Calculated properties

[r²SCAN] Co3Fe2 [I4/mmm], (107) surface: specific surface energy = 2.8 J/m^2
[r²SCAN+DMFT at 600 K with U = 6 eV] γ-nickel orthosilicate, u: 6.0, double counting: following, bands: r2scan, kelvin: 600: minimum of the magnetic-ion character at the VBM and at the CBM (DMFT, 0 if gapless or if the gap is set by a wide band) = 57 %
[r²SCAN] ZnPt3Sm4 [Pmm2] (remark: 4f levels left out): theoretical bandgap energy = 0.0 eV
[r²SCAN] Zr6Ru7Ga16 [Fm-3m]: volume = 16 Å^3/atom
[r²SCAN+rVV10] hexahydroborite (Ca[B(OH)4]2·2H2O): net magnetic moment μ = 0.0 Bohr magnetons per atom
[r²SCAN] Ti3C2N [Immm]: net magnetic moment μ = 0.0 Bohr magnetons per atom
[r²SCAN] TaMgN2 [I4_1/amd]: volume = 10 Å^3/atom
[derived from G₀W₀@HSE06] Li2B2Se5 [C2/c]: G0W0 correction to the HSE06 band gap = 0.63 eV
[r²SCAN+rVV10] BiKTe2 [R-3m]: bulk elastic modulus = 30 GPa
[AFQMC on the volume (with the RPA's size correction)] half-Heusler MgLiP: bulk modulus K calculated with AFQMC = 56.3 GPa, AFQMC atomic volume = 17.76 Å^3/atom, relative change in cell volume on going from DFT to auxiliary-field QMC = -0.2 %
[r²SCAN+rVV10] SeOF2 (seleninyl fluoride) [Pca2_1]: density ρ = 3.59 g/cm³, formation energy with respect to competing phases = -40 meV per atom, cohesive energy = 3.30 eV per atom
[PBEsol] MnHfSb2 [P-3m1], (01-12) surface: specific surface energy = 1.1 J/m^2